{"formula": "Ge", "case": "Fe_Ge defect, μ_tot(q = -1) = 5 μB, μ_tot(q = -2) = 4 μB", "xc": "DFT (r2SCAN)", "remark": "one charge would lose its carrier to a band; this method missed its lab check", "charge-state transition level (-/2-) referenced to the VBM [eV]": 0.50, "charge-state transition level (-/2-) under the CBM [eV]": -0.05, "observed": "Ge (Fd-3m): defect level above the valence band 0.34 eV (for Fe, double acceptor, first ionization), defect level below the conduction band 0.3 eV (for Fe, double acceptor, A2- state)"}
{"formula": "interstitial O in amorphous InGaZnO4 of low density (4.75 g/cm³)", "case": "at a site where it rests at charge 0 as a peroxide ion, with O bonded to Zn at 1.96 Å, Ga at 2.13 Å, and O bonded to Zn at 2.02 Å, In at 2.16 Å", "xc": "DFT (r2SCAN)", "remark": "a learned potential made the glass; not checked against measurements, and a related check on crystals missed; one site in one model", "charge-state transition level (0/2-) referenced to the VBM [eV]": 0.77}
{"formula": "surface-hydroxylated (0001) α-Al2O3 (areal density of bridging OH = 15.3 nm⁻²)", "case": "C atom (bonded to 3 H and O; one of 4 alike) of intact adsorbed Sn(OMe)4, at a coverage of 0.73/nm²", "xc": "r2SCAN+rVV10", "internuclear distance of the carbon-hydrogen bond [angstrom]": 1.09, "internuclear distance of the carbon-oxygen bond [angstrom]": 1.42, "perpendicular height above the outermost heavy atom of the adsorbate-free substrate [angstrom]": 3.1}
{"formula": "bare monoclinic HfO2(001)", "case": "etch step CF3I(g) → CF3 (on 1 O) + I (on 2 Hf) (CF3I breaking its C-I bond), 1.06 nm² cell", "xc": "r2SCAN+rVV10", "remark": "not checked against measurements; the surface is metastable, as it has a lower form", "adsorption energy E_ads prior to reaction, with negative values for exothermic adsorption [eV]": -0.79, "energy change from the separated reactants to the product [eV]": -3.17}
{"formula": "Si(100)-(2×1), with one H on each dimer atom", "case": "etch step Br2(g) → Br (on its neighbour Si) + Br (on the site's own Si), with the surface's Si-Si parted (the first reaction of Br2 near the Si-Si back bond of (*Si)2(*SiH)SiH), 1.18 nm² cell", "xc": "transition-state theory on rev-vdW-DF2//r2SCAN+rVV10", "remark": "r2SCAN+rVV10 missed its lab check on barriers; another bond may react more easily", "lg(r/s⁻¹) per free surface site at 25 °C, starting from the gas at a pressure of 1 Torr": 1.9, "lg(r/s⁻¹) per free surface site at 250 °C, starting from the gas at a pressure of 1 Torr": 2.1, "lg(r/s⁻¹) per free surface site at 600 °C, starting from the gas at a pressure of 1 Torr": 2.3, "log10(k/s⁻¹) from the adsorbed state at 25 °C": 6.2, "log10(k/s⁻¹) from the adsorbed state at 250 °C": 8.9, "log10(k/s⁻¹) from the adsorbed state at 600 °C": 10.3}
{"formula": "C54-TiSi2", "case": "V_Si–B_Si, most stable configuration on the diffusion path", "xc": "DFT (PBEsol)", "remark": "a rival form or path lies close; not checked against measurements", "V_rel [Å3]": -5.7}
{"formula": "unsupported 4-cation-layer slab model of the rutile (P42/mnm) TiO2 (110) surface", "case": "2×1 lateral supercell (A = 38 Å²), top and bottom surfaces each carrying 1 NH3", "xc": "r2SCAN+rVV10", "E_ads per NH3 on the clean slab (negative if exothermic) [eV]": -1.219}
{"formula": "amorphous indium gallium zinc oxide with an atomic ratio of In:Ga:Zn = 3:1:2", "case": "O atom (bonded to 3 In and 1 Zn; 2.85 Å from the defect) at interstitial H (charge +1; as a hydroxyl; nearest metals Zn at 2.5 Å, Ga at 2.5 Å, In at 2.6 Å, In at 2.8 Å and In at 2.9 Å)", "xc": "DFT (r2SCAN)", "remark": "not checked against measurements; a learned potential made the glass; without the cell's charged background, about 0.2 eV higher per unit of positive charge; with the core hole its sign may differ", "O 1s XPS binding energy shift (initial-state approximation) referenced to the mean of all O sites in the defect-free film [eV]": -0.16, "O 1s binding energy shift without final-state effects, relative to the same atom in the absence of the defect [eV]": 0.23}